First-principles data

compound  symmetry  system  theory  remark  energy of formation [eV]
RbAuS2O8  P-1  neutral Au interstitial, 36-atom cell, from the pure elements  DFT-PBEsol  -  1.98
trigonal Ti3FeAl3Si2  P31m  neutral point defect Fe_Ti, 27-atom supercell, referenced to the pure elements  hybrid DFT (HSE06)  doubtful: it includes the strain energy of another functional's geometry  0.67
In5P3Sb2  C2  neutral P vacancy (site 2 of 2), 40-atom cell, from the pure elements  mBEEF  doubtful: it includes the strain energy of another functional's geometry  2.21
orthorhombic La5Ge2Te  Fmmm  neutral point defect Ge_Te, 32-atom supercell, referenced to the pure elements  DFT (r2SCAN)  -  1.47
rhombohedral Sr3NiPtO6  R-3c  neutral point defect Pt_i, 44-atom supercell, referenced to the pure elements  r²SCAN+rVV10  doubtful: it includes the strain energy of another functional's geometry  3.32
tetragonal HfZr12Al3  P4/mmm  neutral point defect Hf_Al (site 1 of 2), 32-atom supercell, referenced to the pure elements  DFT-PBEsol  -  1.85
tetragonal Ca2MgPt7P3  I-4m2  neutral point defect V_P (4-fold site), 26-atom supercell, referenced to the pure elements  DFT-PBEsol  -  2.90
CdHgZn2Te4  Amm2  neutral Cd-on-Hg antisite, 32-atom cell, from the pure elements  DFT-PBEsol  -  -0.47
tetragonal NbRu3Co2Al4  P4mm  neutral point defect V_Al (site 3 of 4), 40-atom supercell, referenced to the pure elements  DFT (r2SCAN)  -  3.67
tetragonal TiRu5Al4  P4/mmm  neutral point defect V_Al (site 2 of 2), 40-atom supercell, referenced to the pure elements  DFT (r2SCAN)  -  4.76
hexagonal YTlSeTe  P-6m2  neutral point defect V_Se, 32-atom supercell, referenced to the pure elements  DFT (r2SCAN)  -  4.42
Sr3MgP  Pm-3m  neutral Mg-on-Sr antisite, 40-atom cell, from the pure elements  hybrid DFT (HSE06)  doubtful: it includes the strain energy of another functional's geometry  1.22